HSE06 + spin-orbit coupling predicts that an In$_{0.9375}$Ga$_{0.0625}$As$_{0.9375}$Sb$_{0.0625}$/In$_{0.75}$Ga$_{0.25}$As$_{0.8125}$Sb$_{0.1875}$ heterostructure, pseudomorphic on InAs(001) has an electron barrier from the first layer into the second of 0.0887 eV, a hole barrier from the first layer into the second of -0.126 eV, a calculated first layer's gap of 0.202 eV and a calculated second layer's gap of 0.164 eV.

HSE06 + spin-orbit coupling gives In0.1875Al0.125Ga0.6875As0.75P0.25/GaAs on GaAs(001) an electron barrier from the first layer into the second of -0.0626 eV, a hole barrier from the first layer into the second of -0.131 eV, a calculated first layer's gap of 1.50 eV and a calculated second layer's gap of 1.30 eV.

HSE06 + spin-orbit coupling predicts that CdSe/Zn0.5625Mg0.4375Se0.3125Te0.6875 on ZnTe(110) has an electron barrier from the first layer into the second of 1.12 eV, a hole barrier from the first layer into the second of -0.343 eV, a calculated first layer's gap of 1.38 eV and a calculated second layer's gap of 2.16 eV.

HSE06 + spin-orbit coupling predicts that an In$_{0.4375}$Al$_{0.5}$Ga$_{0.0625}$As/Al$_{0.5}$Ga$_{0.5}$As heterostructure, pseudomorphic on GaAs(001) has an electron barrier from the first layer into the second of 0.264 eV, a hole barrier from the first layer into the second of 0.148 eV, a calculated first layer's gap of 1.54 eV and a calculated second layer's gap of 1.96 eV.

HSE06 + spin-orbit coupling gives a GaAs$_{0.6875}$P$_{0.3125}$/AlAs heterostructure, pseudomorphic on GaAs(001) an electron barrier from the first layer into the second of -0.0804 eV, a hole barrier from the first layer into the second of 0.502 eV, a calculated first layer's gap of 1.55 eV and a calculated second layer's gap of 1.97 eV.

a dielectric-dependent hybrid + spin-orbit coupling gives PbSn0.75Ti0.25O3/BaHf0.5Ti0.5O3 on BaHf0.5Ti0.5O3(001) (remark: this method failed a lab check: barrier for electrons) an electron barrier from the first layer into the second of 0.127 eV.

a dielectric-dependent hybrid + spin-orbit coupling gives a β-AlIn$_{0.5}$Ga$_{0.5}$O$_3$/β-In$_{0.25}$Ga$_{1.75}$O$_3$ heterostructure, pseudomorphic on β-In$_{0.25}$Ga$_{1.75}$O$_3$(010) an electron barrier from the first layer into the second of -0.312 eV, a calculated first layer's gap of 5.09 eV and a calculated second layer's gap of 4.75 eV.

HSE06 + spin-orbit coupling gives Zn0.0625Cd0.9375Se/Hg0.0625Mg0.9375Se on Zn0.125Cd0.875Se(001) an electron barrier from the first layer into the second of 0.878 eV, a hole barrier from the first layer into the second of 0.588 eV, a calculated first layer's gap of 1.41 eV and a calculated second layer's gap of 2.87 eV.

HSE06 + spin-orbit coupling gives a GaAs/Al$_{0.125}$Ga$_{0.875}$As$_{0.625}$P$_{0.375}$ heterostructure, pseudomorphic on GaAs(001) an electron barrier from the first layer into the second of 0.252 eV, a hole barrier from the first layer into the second of 0.178 eV, a calculated first layer's gap of 1.30 eV and a calculated second layer's gap of 1.73 eV.

a dielectric-dependent hybrid + spin-orbit coupling predicts that KNbO3/SrSnO3 on SrSnO3(001) (remark: this method failed a lab check: barrier for electrons) has an electron barrier from the first layer into the second of 0.751 eV.

HSE06 + spin-orbit coupling predicts that In0.4375Ga0.5625As/In0.5625Ga0.4375As on In0.375Al0.625As(001) has an electron barrier from the first layer into the second of -0.0430 eV, a hole barrier from the first layer into the second of -0.0505 eV, a calculated first layer's gap of 0.719 eV and a calculated second layer's gap of 0.625 eV.

HSE06 + spin-orbit coupling gives InP/In0.75Ga0.25As0.0625P0.9375 on In0.75Ga0.25As0.0625P0.9375(001) an electron barrier from the first layer into the second of 0.0444 eV, a hole barrier from the first layer into the second of 0.0302 eV, a calculated first layer's gap of 1.41 eV and a calculated second layer's gap of 1.48 eV.

HSE06 + spin-orbit coupling predicts that an AlSb/GaAs$_{0.0625}$Sb$_{0.9375}$ heterostructure, pseudomorphic on InAs(001) has an electron barrier from the first layer into the second of -0.464 eV, a hole barrier from the first layer into the second of -0.408 eV, a calculated first layer's gap of 1.42 eV and a calculated second layer's gap of 0.548 eV.

HSE06 + spin-orbit coupling predicts that an In$_{0.9375}$Al$_{0.0625}$As$_{0.875}$Sb$_{0.125}$/In$_{0.6875}$Al$_{0.3125}$As$_{0.6875}$Sb$_{0.3125}$ heterostructure, pseudomorphic on GaSb(001) has an electron barrier from the first layer into the second of 0.399 eV, a hole barrier from the first layer into the second of -0.0331 eV, a calculated first layer's gap of 0.250 eV and a calculated second layer's gap of 0.616 eV.

HSE06 + spin-orbit coupling predicts that an Al$_{0.875}$Ga$_{0.125}$As/In$_{0.625}$Ga$_{0.375}$P heterostructure, pseudomorphic on GaAs(001) has an electron barrier from the first layer into the second of -0.171 eV, a hole barrier from the first layer into the second of -0.0486 eV, a calculated first layer's gap of 1.96 eV and a calculated second layer's gap of 1.75 eV.

HSE06 + spin-orbit coupling predicts that an In$_{0.5625}$Al$_{0.4375}$As/In$_{0.5625}$Ga$_{0.4375}$As heterostructure, pseudomorphic on InP(001) has an electron barrier from the first layer into the second of -0.456 eV, a hole barrier from the first layer into the second of -0.236 eV, a calculated first layer's gap of 1.29 eV and a calculated second layer's gap of 0.601 eV.

HSE06 + spin-orbit coupling gives an In$_{0.4375}$Ga$_{0.5625}$As/In$_{0.4375}$Al$_{0.5625}$As heterostructure, pseudomorphic on In$_{0.25}$Al$_{0.75}$As(001) an electron barrier from the first layer into the second of 0.573 eV, a hole barrier from the first layer into the second of 0.310 eV, a calculated first layer's gap of 0.743 eV and a calculated second layer's gap of 1.63 eV.

HSE06 + spin-orbit coupling predicts that an In$_{0.3125}$Ga$_{0.6875}$As/Al$_{0.875}$Ga$_{0.125}$As$_{0.8125}$P$_{0.1875}$ heterostructure, pseudomorphic on GaAs(001) has an electron barrier from the first layer into the second of 0.377 eV, a hole barrier from the first layer into the second of 0.693 eV, a calculated first layer's gap of 0.878 eV and a calculated second layer's gap of 1.95 eV.

HSE06 + spin-orbit coupling gives an InAs/In$_{0.75}$Al$_{0.25}$As$_{0.9375}$Sb$_{0.0625}$ heterostructure, pseudomorphic on InAs(001) an electron barrier from the first layer into the second of 0.313 eV, a hole barrier from the first layer into the second of 0.00612 eV, a calculated first layer's gap of 0.300 eV and a calculated second layer's gap of 0.619 eV.

HSE06 + spin-orbit coupling predicts that InAs/In0.375Al0.625As0.5625P0.4375 on InP(001) has an electron barrier from the first layer into the second of 0.910 eV, a hole barrier from the first layer into the second of 0.518 eV, a calculated first layer's gap of 0.319 eV and a calculated second layer's gap of 1.75 eV.

a dielectric-dependent hybrid + spin-orbit coupling gives β-Ga2O3/β-In0.25Ga1.75O3 on β-In0.25Ga1.75O3(001) an electron barrier from the first layer into the second of -0.106 eV, a calculated first layer's gap of 4.80 eV and a calculated second layer's gap of 4.74 eV.

a dielectric-dependent hybrid + spin-orbit coupling predicts that a SrSnO$_3$/Ba$_{0.5}$Ca$_{0.5}$HfO$_3$ heterostructure, pseudomorphic on LaScO$_3$(001) (remark: this method failed a lab check: barrier for electrons) has an electron barrier from the first layer into the second of 1.91 eV.

HSE06 + spin-orbit coupling gives an In$_{0.8125}$Ga$_{0.1875}$As$_{0.5}$P$_{0.5}$/InP heterostructure, pseudomorphic on InP(001) an electron barrier from the first layer into the second of 0.184 eV, a hole barrier from the first layer into the second of 0.262 eV, a calculated first layer's gap of 0.938 eV and a calculated second layer's gap of 1.38 eV.

HSE06 + spin-orbit coupling gives Zn0.8125Mg0.1875Se/In0.125Al0.25Ga0.625As on Ge(110) (remark: this method failed a lab check: barrier for electrons) an electron barrier from the first layer into the second of 0.0333 eV.